Zr8C4ON3 in R-3m was studied in r2SCAN meta-GGA, where its density of states at the Fermi level equals 0.22 per eV per atom.
HfTiCSe in R3m, No. 160 was studied in r2SCAN meta-GGA, where its density of states at the Fermi level equals 0.14 per eV per atom.